[DFT-r2SCAN] amorphous In-Ga-Zn oxide (In:Ga:Zn = 3:1:2), Zn atom (bonded to 4 O; 3.22 Å from the defect) at an O vacancy holding one H (charge +1; as H on metal; the missing O was bonded to 3 In and 1 Ga; nearest metals In at 2.0 Å, In at 2.2 Å, In at 2.3 Å, Ga at 2.8 Å and Zn at 3.2 Å) (remark: such values missed their lab check; a learned potential made the glass): nuclear quadrupole coupling constant C_Q of ⁶⁷Zn = 12.9 MHz, EFG asymmetry parameter η = 0.42
[r²SCAN-D4//ωB97X-D3(BJ)] the gas-phase ion-pair formation e⁻ + Co(MeCp)2 → Co(MeCp)⁺ + MeCp⁻ + e⁻ (remark: not checked against measurements): thermochemical onset at 0 K = 9.05 eV
[PBE0-D3(BJ)/SMD//B3LYP-D4 with no outer waters and a literature proton hydration energy] aqueous reaction of [GeF(OH)4]⁻ with H2O to give [GeF(OH)5]²⁻ and H⁺ (remark: the same calculation in ωB97M-V/SMD missed its lab check; the method's mean absolute error on like measurements is 4.1 log units): −log₁₀ Ka (T = 25 °C) = 21.6
[LC-ωPBE-D3(BJ)/SMD//B3LYP-D4] solution-phase oxidation by HO2⁻ of the Ge–Si linkage in GeF3–SiH3 (a cluster mimicking SiGe, with water as solvent), stepwise oxidation mechanism, 3 additional explicit waters, etchant concentration 1 mol/L (remark: this method missed its lab check; no saddle was found, so a constrained structure stands in for it; in ωB97M-V/SMD it lies below a neighboring minimum, so is no barrier from that side): Gibbs energy of the first transition state relative to the separated reactants (Si-O forms and Ge-Si breaks, 25 °C) = 11.1 kJ/mol
[harmonic transition-state theory on rev-vdW-DF2] the reaction Al(CH3)* → Al* + CH3* on Mo(321) (remark: this method missed its lab check on barriers): log10 kf(200 °C) in s⁻¹ = 11.6, log10 kf(300 °C) in s⁻¹ = 11.8, log10 kf(400 °C) in s⁻¹ = 11.9, log10 kb (s⁻¹ per site, unit coverages) at 300 °C = 7.4
[PBEsol on r²SCAN+rVV10 geometries] Zr in place of Hf at the 180° domain wall on (010) in polar orthorhombic (Pca21) HfO2, with the tetragonal pattern reversed and the polar layers in register, which is locally Pbca, charge 0, defect at (0, 0, 0) of the non-polar parent's cell, one defect per 53 Å² of wall (remark: not checked against measurements): E_bind (defect–wall, positive when attractive) = 0.000 eV, absolute domain-to-domain energy difference of the defect = 0.000 eV
[rev-vdW-DF2//r²SCAN+rVV10] H2O adsorbed on GaN(0001), with H on three in four of the top Ga atoms, associative (non-dissociative) adsorption at 0.95 nm⁻² (remark: not checked against measurements; the slab has an unscreened polarization field): adsorption energy (negative if bound) = -1.18 eV
[r²SCAN-D4//ωB97X-D3(BJ)] gaseous GaMe2(iPr), name: isopropyldimethylgallium (remark: not checked against measurements): adiabatic ionisation potential (AIP) = 7.45 eV
[rev-vdW-DF2//r²SCAN+rVV10] bare Ir(111), etch step CHF3(g) → CHF2 (on 1 Ir) + F (on 1 Ir) (CHF3 breaking its C-F bond), 1.02 nm² cell (remark: not checked against measurements): adsorption energy before reaction (negative if bound) = -0.16 eV, reaction energy from the separated reactants to the product = 0.04 eV
[PBEsol on HSE06 geometries] Si(001) with an overlayer of SiO2 (model 2), Si dangling bond (backed by three Si, a model of the Pb1 centre) (charge -1; 0.9 Å into the Si from the interface; nearest its centre are Si at 0.0 Å, Si at 2.4 Å and Si at 2.4 Å) in a stack (remark: atoms' shifts narrowly missed their lab check; one small model of the interface): Si 2p ΔBE due to the defect (initial state, single atom, r = 0.0 Å from the defect centre) = -1.10 eV, initial-state Si 2p BE shift due to the defect for the atom with the 3rd highest of 3 distinct values 2.4 Å from its center = -0.61 eV, defect-induced Si 2p BE shift without final-state effects (one atom 2.4 Å from the defect center, 2nd highest signed value of the 3 site types there) = -0.50 eV, defect-induced ΔEB(Si 2p) (initial state, one atom 2.4 Å from the defect center, highest of 3 distinct values there) = -0.44 eV, O 1s ΔBE due to the defect (initial state, single atom, r = 3.1 Å from the defect centre) = -0.39 eV, O 1s ΔBE due to the defect (initial state, single atom, r = 3.3 Å from the defect centre) = -0.38 eV
[DFT-PBEsol] SrHfO3 crystallized in a perovskite lattice, coherent (001) layer, biaxial misfit strain um = 0%, Pnma phase (remark: not checked against measurements): strain energy with respect to the stress-free structure = 0.0 meV per formula unit, mean in-plane stress (positive for tension) = 0.1 GPa
[scalar-relativistic PBE0] an isolated pair of neutral I and W atoms, lowest electronic state found, relative to the separate atoms (remark: not checked against measurements): interaction potential at an internuclear distance of 0.4 Å = 8442.6 eV, interaction potential at an internuclear distance of 0.45 Å = 5839.8 eV, interaction potential at an internuclear distance of 0.5 Å = 4175.4 eV, interaction potential at an internuclear distance of 0.6 Å = 2292.8 eV, interaction potential at an internuclear distance of 0.7 Å = 1315.1 eV, interaction potential at an internuclear distance of 0.8 Å = 780.1 eV
[BEEF-vdW on rev-vdW-DF2 geometries] unfunctionalized Cu2O(111), ordered monolayer of the carboxylic acid C11H5F17O2 (R-COOH → RCOO* + H*, R = 1H,1H,2H,2H-perfluorodecyl, H* on a surface anion), 2-molecule cell, 2.15 molecules/nm² (remark: not checked against measurements; a non-stoichiometric surface may be more stable; protons moved, so the layer isn't quite the equation's product; includes a rearrangement of the surface): energy of reaction per attached molecule starting from the unfunctionalised substrate and the gas (negative if downhill) = -2.05 eV
[binary-encounter-Bethe (BEB) theory on Hartree-Fock orbitals with an ωB97M-V threshold] gaseous MoCl(OEt), name: chloro(ethoxo)molybdenum (remark: not checked against measurements; Hartree-Fock's electronic state may differ from DFT's): maximum total EI cross section = 14.7 Å², electron energy E_max at peak ionization cross section = 76 eV
[DFT-r2SCAN] a-Ga-Zn-O (cation ratio Ga:Zn = 2:1), Zn atom (bonded to 4 O; to 5 O without the defect; 2.61 Å from the defect) at an O vacancy (charge 0; the missing O was bonded to 2 Ga and 2 Zn; nearest metals Ga at 1.4 Å, Ga at 1.6 Å, Zn at 2.1 Å, Zn at 2.6 Å and Ga at 3.4 Å) (remark: not checked against measurements; a learned potential made the glass; with the core hole its sign may differ): Zn 1s XPS binding energy shift (initial-state approximation) referenced to the mean of all Zn sites in the defect-free film = -0.44 eV, initial-state chemical shift of the Zn 1s XPS binding energy from the same atom's defect-free value = -0.01 eV
[harmonic transition-state theory on optB88-vdW//rev-vdW-DF2] SiHCl_ads → SiH_ads + Cl_ads on silicon-terminated tetragonal MoSi2(112) (remark: the same calculation in rev-vdW-DF2 missed its lab check on barriers): log10 kf(200 °C) in s⁻¹ = 9.5, log10 kf(300 °C) in s⁻¹ = 10.0, log10 kf(400 °C) in s⁻¹ = 10.4